According to HSE06, the vacancy-Si pair (VO–SiHf) in monoclinic hafnium dioxide (lowest-energy configuration for each charge state) (remark: not checked against measurements) has a relaxation volume (charge +2, Fermi level at the valence band top) of -1.6 Å³, a relaxation volume (charge +2, Fermi level at the conduction band bottom) of -1.5 Å³, a slope of the formation energy with tensile biaxial strain in the (001) plane (charge +2, Fermi level at the valence band top) of 181 meV/% and a slope of the formation energy with tensile strain under uniaxial stress along [100] (charge +2, Fermi level at the valence band top) of 76 meV/%.
According to r²SCAN, N on O's site next to a vacancy of In in InGaZnO4 in P2/m (with its cations ordered, in its lowest form at each charge) (remark: not checked against measurements) has a relaxation volume (charge 0) of 5.8 Å³.
At the HSE06 level, As on Si's site next to interstitial O in 4H-SiC in P63mc (in its lowest form at each charge) (remark: not checked against measurements) shows a relaxation volume (charge -1, Fermi level at the valence band top) of 11.4 Å³, a relaxation volume (charge -1, Fermi level at the conduction band bottom) of 11.1 Å³, a slope of the formation energy with tensile biaxial strain in the (001) plane (charge -1, Fermi level at the valence band top) of -243 meV/%, a slope of the formation energy with tensile strain under uniaxial stress along [100] (charge -1, Fermi level at the valence band top, minimum over orientations) of -100 meV/% and a slope of the formation energy with tensile strain under uniaxial stress along [100] (charge -1, Fermi level at the valence band top, maximum over orientations) of -88 meV/%.
According to r²SCAN (VASP), P on N's site at the intrinsic stacking fault on (111) in AlN in F-43m (charge 0) has a relaxation volume (far from the fault) of 15.5 Å³.
At the HSE06 level, O on N's site next to a vacancy of Ga in wurtzite GaN in P63mc (in its lowest form at each charge) (remark: not checked against measurements) shows a relaxation volume (charge -1, Fermi level at the valence band top) of 2.2 Å³, a relaxation volume (charge -1, Fermi level at the conduction band bottom) of -3.9 Å³, a slope of the formation energy with tensile biaxial strain in the (001) plane (charge -1, Fermi level at the valence band top) of -25 meV/%, a slope of the formation energy with tensile strain under uniaxial stress along [100] (charge -1, Fermi level at the valence band top, minimum over orientations) of -25 meV/% and a slope of the formation energy with tensile strain under uniaxial stress along [100] (charge -1, Fermi level at the valence band top, maximum over orientations) of 15 meV/%.
At the HSE06 level, a substitutional Ir impurity (IrC) in diamond (carbon) (lowest-energy configuration for each charge state) shows a relaxation volume (charge +1, Fermi level at the valence band top) of 13.1 Å³, a relaxation volume (charge +1, Fermi level at the conduction band bottom) of 14.0 Å³, a slope of the formation energy with tensile biaxial strain in the (001) plane (charge +1, Fermi level at the valence band top) of -677 meV/% and a slope of the formation energy with tensile strain under uniaxial stress along [110] (charge +1, Fermi level at the valence band top) of -335 meV/%.
At the DD-r²SCAN level, Sb on Si's site next to interstitial H in diamond cubic Si in Fd-3m (in its lowest form at each charge) shows a relaxation volume (charge 0) of 13.5 Å³, a slope of the formation energy with tensile biaxial strain in the (001) plane (charge 0) of -106 meV/%, a slope of the formation energy with tensile strain under uniaxial stress along [110] (charge 0, minimum over orientations) of -55 meV/% and a slope of the formation energy with tensile strain under uniaxial stress along [110] (charge 0, maximum over orientations) of -44 meV/%.
At the r²SCAN level, a Br substitutional on O (BrO) in α-aluminium oxide (lowest-energy configuration for each charge state) (remark: not checked against measurements) shows a relaxation volume (charge +1, Fermi level at the valence band top) of 16.6 Å³, a relaxation volume (charge +1, Fermi level at the conduction band bottom) of 24.6 Å³, a slope of the formation energy with tensile biaxial strain in the (001) plane (charge +1, Fermi level at the valence band top) of -322 meV/%, a slope of the formation energy with tensile strain under uniaxial stress along [100] (charge +1, Fermi level at the valence band top, minimum over orientations) of -136 meV/% and a slope of the formation energy with tensile strain under uniaxial stress along [100] (charge +1, Fermi level at the valence band top, maximum over orientations) of -103 meV/%.
According to PBEsol, Si at an interstitial site (Siᵢ) in ZB indium monophosphide (most stable configuration on the diffusion path) (remark: a rival form or path lies close; the same calculation in r2SCAN missed its lab check) has a relaxation volume (charge +2, Fermi level at the valence band top) of 21.6 Å³ and a relaxation volume (charge +2, Fermi level at the conduction band bottom) of 47.3 Å³.
At the r²SCAN level, interstitial Li in zinc-blende GaAs in F-43m (in its lowest form at each charge) shows a relaxation volume (charge +1, Fermi level at the valence band top) of 9.6 Å³, a relaxation volume (charge +1, Fermi level at the conduction band bottom) of 27.3 Å³, a slope of the formation energy with tensile biaxial strain in the (001) plane (charge +1, Fermi level at the valence band top) of -50 meV/% and a slope of the formation energy with tensile strain under uniaxial stress along [110] (charge +1, Fermi level at the valence band top) of -24 meV/%.
According to HSE06, the B-B pair (BSi–BSi) in alpha-quartz silicon(IV) oxide (lowest-energy configuration for each charge state) (remark: not checked against measurements) has a relaxation volume (charge -1, Fermi level at the valence band top) of -29.0 Å³ and a relaxation volume (charge -1, Fermi level at the conduction band bottom) of -45.8 Å³.
At the r²SCAN level, N at an interstitial site (Nᵢ) in tantalum disilicide in No. 180 shows a relaxation volume (243-site supercell) of 10.4 Å³, a distance from the defect atom to the nearest Si atom of 1.72 Å and a Bader charge of the N defect atom of -2.24 e.
At the r²SCAN level, the Nb self-interstitial (Nbᵢ) in niobium trialuminide in No. 139 (D0_22 phase, most stable open-site configuration found, dumbbells excluded) shows a relaxation volume (108-site supercell) of 30.6 Å³.
At the r²SCAN level, the O-C pair (ON–CN) in beta-trisilicon tetranitride (lowest-energy configuration for each charge state) (remark: the pair may not be bound; not checked against measurements) shows a relaxation volume (charge +1, Fermi level at the valence band top) of 2.6 Å³ and a relaxation volume (charge +1, Fermi level at the conduction band bottom) of 4.9 Å³.
According to HSE06, Pd at an interstitial site (Pdᵢ) in beta-gallia (most stable configuration on the diffusion path) (remark: not checked against measurements) has a relaxation volume (charge 0) of 17.0 Å³.
According to r²SCAN, a Ti substitutional on Al (TiAl) in ruthenium monoaluminide in No. 221 has a relaxation volume (216-site supercell) of 2.4 Å³, a distance from the defect atom to the nearest Ru atom of 2.61 Å and a Bader charge of the Ti defect atom of 1.50 e.